Computed values

RbAlSi (P63/mmc) by PET-OMAD-S (machine-learned potential) → G_H 24.67 GPa, modulus of elasticity (Hill average) 58.51 GPa, elastic tensor component C11 100.3 GPa, elastic tensor component C12 28.13 GPa, elastic tensor component C13 6.04 GPa, elastic tensor component C33 37.97 GPa
TiPd3Zn2 (P4/mmm) by MACE-MPA-0 (machine-learned potential) → G_H 51.44 GPa, modulus of elasticity (Hill average) 136.9 GPa, elastic tensor component C11 189.2 GPa, elastic tensor component C12 97.01 GPa, elastic tensor component C13 113.0 GPa, elastic tensor component C33 191.0 GPa
ordered Si0.5Sn0.5O2 (P21/c) by r²SCAN → G_H 142.8 GPa, modulus of elasticity (Hill average) 358.3 GPa, isotropic Poisson ratio (VRH) 0.254, polycrystalline longitudinal sound velocity 8.527 km/s, v_t (polycrystal) 4.896 km/s
CsRbCaThSe4 (P2/m) by PET-MAD-S 1.6+D3(BJ) (machine-learned potential) → G_H 26.07 GPa, modulus of elasticity (Hill average) 63.21 GPa, max. Γ phonon freq. (computed cell) 201.9 cm^-1, energy relative to the composition-weighted average of Rb2CaThSe4 and Cs2CaThSe4 in their P2/m forms 1.676 meV/atom, isotropic Poisson ratio (VRH) 0.212, polycrystalline longitudinal sound velocity 3.747 km/s
NaSnH (P21/m) by PBEsol+SOC → G_H 12.35 GPa, modulus of elasticity (Hill average) 30.80 GPa, isotropic Poisson ratio (VRH) 0.247, polycrystalline longitudinal sound velocity 3.120 km/s, v_t (polycrystal) 1.808 km/s, Debye characteristic temperature from elastic data 216.8 K
ordered CdS0.4Te0.6 (Imm2) by PET-MAD-S 1.6 (machine-learned potential) → G_H 14.38 GPa, modulus of elasticity (Hill average) 38.92 GPa, isotropic Poisson ratio (VRH) 0.353, polycrystalline longitudinal sound velocity 3.416 km/s, v_t (polycrystal) 1.628 km/s, Debye characteristic temperature from elastic data 173.8 K
ordered Ti2Mo0.5W0.5Al3 (C2/m) by EAM (force field) → G_H 16.27 GPa, modulus of elasticity (Hill average) 45.43 GPa, isotropic Poisson ratio (VRH) 0.396, polycrystalline longitudinal sound velocity 4.332 km/s, v_t (polycrystal) 1.799 km/s, Debye characteristic temperature from elastic data 233.7 K
CdP2O6 (P-31m) by PET-MAD-S 1.6 (machine-learned potential) → G_H 95.26 GPa, modulus of elasticity (Hill average) 243.5 GPa, elastic tensor component C11 457.0 GPa, elastic tensor component C12 150.6 GPa, elastic tensor component C13 81.85 GPa, elastic tensor component C33 225.5 GPa
Ti2WCu (P4/mmm) by PET-OMAD-S (machine-learned potential) → G_H 44.69 GPa, modulus of elasticity (Hill average) 121.9 GPa, elastic tensor component C11 199.3 GPa, elastic tensor component C12 154.5 GPa, elastic tensor component C13 108.1 GPa, elastic tensor component C33 204.9 GPa
Ta3Sn2PbSe6 (P-62m) by PET-MAD-S 1.6 (machine-learned potential) → G_H 21.79 GPa, modulus of elasticity (Hill average) 57.80 GPa, max. Γ phonon freq. (computed cell) 255.7 cm^-1, energy relative to the composition-weighted average of TaSnSe2 and TaPbSe2 in their P-6m2 forms -1.393 meV/atom, isotropic Poisson ratio (VRH) 0.327
SnGe3Pb6 (I-4m2) by MACE-MPA-0 (machine-learned potential) → G_H 7.94 GPa, modulus of elasticity (Hill average) 21.93 GPa, elastic tensor component C11 43.13 GPa, elastic tensor component C12 21.02 GPa, elastic tensor component C13 26.96 GPa, elastic tensor component C33 41.35 GPa
ScRh2NiB (P4/mmm) by MACE-MPA-0 (machine-learned potential) → G_H 64.04 GPa, modulus of elasticity (Hill average) 171.4 GPa, elastic tensor component C11 335.1 GPa, elastic tensor component C12 109.5 GPa, elastic tensor component C13 101.2 GPa, elastic tensor component C33 297.9 GPa
Ba2Cu3Ga (Pmm2) by MACE-MPA-0 (machine-learned potential) → G_H 15.26 GPa, modulus of elasticity (Hill average) 39.59 GPa, isotropic Poisson ratio (VRH) 0.297, polycrystalline longitudinal sound velocity 3.059 km/s, v_t (polycrystal) 1.643 km/s, Debye characteristic temperature from elastic data 183.9 K
Sr2PdCuN (P4/mmm) by HSE06 → G_H 36.57 GPa, modulus of elasticity (Hill average) 92.22 GPa, elastic tensor component C11 119.1 GPa, elastic tensor component C12 30.18 GPa, elastic tensor component C13 27.92 GPa, elastic tensor component C33 175.9 GPa
TlMgInCl6 (P312) by PET-MAD-S 1.6 (machine-learned potential) → G_H 8.27 GPa, modulus of elasticity (Hill average) 21.83 GPa, elastic tensor component C11 42.04 GPa, elastic tensor component C12 18.88 GPa, elastic tensor component C13 13.70 GPa, elastic tensor component C33 20.52 GPa
AuAlS2 (R-3m) by PET-MAD-S 1.6 (machine-learned potential) → G_H 30.66 GPa, modulus of elasticity (Hill average) 81.91 GPa, elastic tensor component C11 117.4 GPa, elastic tensor component C12 35.27 GPa, elastic tensor component C13 48.45 GPa, elastic tensor component C33 333.3 GPa
Al2CoRh3Ni2 (Fmmm) by PET-OMat-S (machine-learned potential) → G_H 71.37 GPa, modulus of elasticity (Hill average) 190.3 GPa, max. Γ phonon freq. (computed cell) 359.7 cm^-1, isotropic Poisson ratio (VRH) 0.333, polycrystalline longitudinal sound velocity 5.684 km/s, v_t (polycrystal) 2.844 km/s
A15 Mo3Al (Pm-3n) by PET-OMAD-S (machine-learned potential) → G_H 133.3 GPa, modulus of elasticity (Hill average) 334.5 GPa, elastic tensor component C11 454.6 GPa, elastic tensor component C12 113.6 GPa, elastic tensor component C44 113.0 GPa, isotropic Poisson ratio (VRH) 0.255
Cu4Ge2SeSTe4 (Cm) by PET-OMAD-S (machine-learned potential) → G_H 20.22 GPa, modulus of elasticity (Hill average) 54.53 GPa, max. Γ phonon freq. (computed cell) 293.3 cm^-1, energy relative to the composition-weighted average of Cu2GeSeTe2 and Cu2GeSTe2 in their Imm2 forms 0.666 meV/atom, isotropic Poisson ratio (VRH) 0.348, polycrystalline longitudinal sound velocity 3.840 km/s
CaMg2CdO4 (Cmmm) by PBEsol → G_H 76.75 GPa, modulus of elasticity (Hill average) 194.5 GPa, max. Γ phonon freq. (computed cell) 563.6 cm^-1, energy relative to the composition-weighted average of Mg3CdO4 and Ca3CdO4 in their Cmmm forms 92.59 meV/atom, isotropic Poisson ratio (VRH) 0.267, polycrystalline longitudinal sound velocity 7.136 km/s
PbSi4C5 (I-4) by PET-OMAD-S+D3(BJ) (machine-learned potential) → G_H 142.0 GPa, modulus of elasticity (Hill average) 343.3 GPa, elastic tensor component C11 349.9 GPa, elastic tensor component C12 105.8 GPa, elastic tensor component C13 133.2 GPa, elastic tensor component C33 323.0 GPa
Cu2AlGa3O8 (R-3m) by MACE-MPA-0 (machine-learned potential) → G_H 54.48 GPa, modulus of elasticity (Hill average) 145.9 GPa, max. Γ phonon freq. (computed cell) 603.7 cm^-1, energy relative to the composition-weighted average of CuAl2O4 and CuGa2O4 in their Fd-3m forms 6.023 meV/atom, isotropic Poisson ratio (VRH) 0.340, polycrystalline longitudinal sound velocity 6.345 km/s
K2CdFCl3 (Immm) by HSE06 → G_H 10.88 GPa, modulus of elasticity (Hill average) 28.77 GPa, max. Γ phonon freq. (computed cell) 388.0 cm^-1, isotropic Poisson ratio (VRH) 0.322, polycrystalline longitudinal sound velocity 3.828 km/s, v_t (polycrystal) 1.963 km/s
Na2PtS2 (Immm) by PET-OMAD-S (machine-learned potential) → G_H 11.04 GPa, modulus of elasticity (Hill average) 30.42 GPa, isotropic Poisson ratio (VRH) 0.378, polycrystalline longitudinal sound velocity 3.303 km/s, v_t (polycrystal) 1.464 km/s, Debye characteristic temperature from elastic data 182.2 K